Simulation summary

Calculations on C2/c Li3TaO4(001) with a F-43m InP(100) overlayer with r2SCAN+rVV10 with HSE06 band edges yield a valence band offset ΔEv (positive if lower in the substrate) of 2.86 eV and a conduction band offset ΔEc (positive if lower in the substrate) of -1.91 eV.

Calculations on a film of P6_3/mmc C(0001) on P-1 CaGe2O5(10-1) with r2SCAN+rVV10 with HSE06 band edges (remark: this method failed a lab check: a barrier's change between two metals on one substrate) yield an Ec − EF at the interface of 2.01 eV and an EF − Ev at the interface of 2.66 eV.

Calculations on β-Ga1.75Al0.25O3/β-AlGa0.75In0.25O3 on a (001) β-Ga2O3 substrate with a dielectric-dependent hybrid+SOC (remark: this method failed a lab check: barrier for holes) yield a valence band offset ΔEv (positive if lower in the second layer) of 0.113 eV.

With r2SCAN+rVV10, we obtain for a P-62m TaN(10-10)/Pnna SnWO4(010) junction (remark: this method failed a lab check: work of separation) a work of separation W_sep of 2.65 J m⁻².

Calculations on an I-42m Cu2WS4(001)/Pm-3m SrTiO3(100) junction with r2SCAN+rVV10 yield a work of separation W_sep of 0.458 J m⁻², a shortest nearest-neighbor distance across the interface of 2.82 Å and a dipole-induced potential shift at the interface of -0.824 eV.

With r2SCAN+rVV10 with HSE06 band edges, we obtain for F-43m AlP(100) with a Fm-3m RbBr(100) overlayer a valence band offset ΔEv (positive if lower in the substrate) of -1.38 eV and a conduction band offset ΔEc (positive if lower in the substrate) of 1.72 eV.

Calculations on a Fd-3m Si(100)/R-3m B6O(10-11) junction with r2SCAN+rVV10 yield a work of separation W_sep of 3.09 J m⁻², a shortest nearest-neighbor distance across the interface of 1.78 Å and a dipole-induced potential shift at the interface of -1.00 eV.

Calculations on a Pm-3m Ti3AlN(110)/R-3m RbYS2(10-14) junction with r2SCAN+rVV10 yield a shortest nearest-neighbor distance across the interface of 2.42 Å and a dipole-induced potential shift at the interface of 0.767 eV.

With r2SCAN+rVV10, we obtain for an I-43m Li3NbO4(100)/P4_2/nmc ZrO2(001) junction a work of separation W_sep of 0.867 J m⁻², a shortest nearest-neighbor distance across the interface of 1.95 Å and a dipole-induced potential shift at the interface of -1.34 eV.

Calculations on Sn3Co2Fe (Pmma) with r2SCAN meta-GGA yield a shear modulus of 53 GPa and a modulus of elasticity of 135 GPa.

With r2SCAN+rVV10, we obtain for a P6/mmm NbAu2(10-10)/P4/ncc Sr3SiO5(101) junction a shortest nearest-neighbor distance across the interface of 1.88 Å and a dipole-induced potential shift at the interface of 2.40 eV.

Calculations on P4/nmm PrSF(001) on R-3m RbHoS2(10-11) with r2SCAN+rVV10 yield a work of separation W_sep of 0.359 J m⁻², a shortest nearest-neighbor distance across the interface of 2.89 Å and a dipole-induced potential shift at the interface of 2.02 eV.

Calculations on Fm-3m ThSe(100) on I41/amd HfSiO4(110) with r2SCAN+rVV10 with HSE06 band edges (remark: this method failed a lab check: a barrier's change between two metals on one substrate) yield an Ec − EF at the interface of 1.51 eV and an EF − Ev at the interface of 5.78 eV.

With r2SCAN+rVV10, we obtain for an Im-3m Nb(110)/P2/c GdTaO4(010) junction a shortest nearest-neighbor distance across the interface of 2.15 Å and a dipole-induced potential shift at the interface of 0.421 eV.

Calculations on the TaN(110)/ML α-In2Se3 (octahedral In down) junction with r2SCAN+rVV10 with HSE06 band edges (remark: the sheet didn't stay whole; this method failed a lab check: a barrier's change between two contacts, against spectra) yield an Ec − EF at the interface of -0.0389 eV and an EF − Ev at the interface of 1.58 eV.

With r2SCAN+rVV10, we obtain for a P4/nmm BaHBr(101)/F-43m AlAs(110) junction a work of separation W_sep of 0.724 J m⁻², a shortest nearest-neighbor distance across the interface of 1.72 Å and a dipole-induced potential shift at the interface of -1.46 eV.